formula; space group; system; theory; remark; result; observed
Au3InO6; C2/m; temperature: 900, bands: hse06, carriers: electrons, doping: 19; phonons at Γ and the response to a field (r2SCAN); -; "static permittivity, as AMSET was given it 10.8; polar phonon's effective energy 31 meV"; -
Cl3OPr2; C2/m, No. 12; -; r2SCAN+rVV10; -; lattice thermal conductivity in its best direction at 300 K by the Boltzmann equation in r2SCAN 6.13 W/(m K); -
LaBiHf2O7 (lanthanum bismuth hafnium oxide); Cc, No. 9; temperature: 300; DFT (r2SCAN); -; "share of the heat-carrying phonons' scattering that is by four-phonon collisions at 300 K by the Boltzmann equation in r2SCAN 15.6 %; free path beyond which half of the heat is carried at 300 K by the Boltzmann equation in r2SCAN 10.1 nm"; -
TaW2N (tantalum tungsten nitride); P4/nmm, No. 129; -; DFT (r2SCAN); -; volume 13.3 Å³/atom; -
BaHfS6SbSc; Pc, No. 7; -; HSEsol; -; magnetic moment 0.00 μB/atom; -
intermetallic Hf4Ni3CuSn4; P-43m, No. 215; spin-orbit: if heavy; the bands' velocities (r2SCAN, with PBEsol's spin-orbit correction); -; plasma energy in r2SCAN, with any correction for spin-orbit coupling 2.84 eV; -
ZnAl2GeSb4; I-4; -; r2SCAN+rVV10; -; formation energy -0.12 eV/atom; -
AsInMnO6; P312, No. 149; temperature: 300, mass of: In, mass: 45.0; Boltzmann equation in r2SCAN+U, with In's mass set to 45; without scattering by spins; "lattice thermal conductivity along b at 300 K by the Boltzmann equation in r2SCAN+U, with one element's mass changed 25.81 W/(m K); lattice thermal conductivity along c at 300 K by the Boltzmann equation in r2SCAN+U, with one element's mass changed 15.90 W/(m K)"; -
Sr2PbSbO6; P21/c; -; r2SCAN+rVV10; -; "spin polarisation of the current, negative for the minority spin 0.00 %; root-mean-square Fermi velocity 3.83 10⁵ m/s; lowest plasma frequency of any direction 2.02 eV; resistivity times mean free path 38.8 10⁻¹⁶ Ω m²; resistivity times mean free path, along the best axis 31.6 10⁻¹⁶ Ω m²; resistivity times mean free path, along the worst axis 48.0 10⁻¹⁶ Ω m²"; -
BeH6Si3; P-1, No. 2; -; r2SCAN with independent particles and HSE06's gap, where absorption reaches 1 per μm; 0.48 eV above the gap; photon energy at which absorption reaches 1 per μm 3.65 eV; -
GaTeBr; Pmn21; -; HSE06+D3; -; calculated band gap 2.85 eV; -
GeNbO6Sb; P3, No. 143; -; r2SCAN+rVV10; -; volume 13.0 Å³/atom; -
Cu2ZnP8 (copper zinc phosphide); P2_1/c, No. 14; -; DFT (r2SCAN); -; "density 3.90 g/cm³; energy above competing phases 49 meV/atom; cohesive energy 3.46 eV/atom"; -
V5Ge3; P63/mcm; -; DFT (r2SCAN); -; formation energy -0.38 eV/atom; V5Ge3 (tetragonal, I4/mcm): formation enthalpy -331.8 kJ/mol (298 K)
Cs3NiO3; P21/c; -; r2SCAN+U; -; "shear modulus 11 GPa; Young's modulus 29 GPa"; -
orthorhombic perovskite dysprosium cobaltite; -; -; r2SCAN+U; 4f moments left out; magnetic moment 0.00 μB/atom; -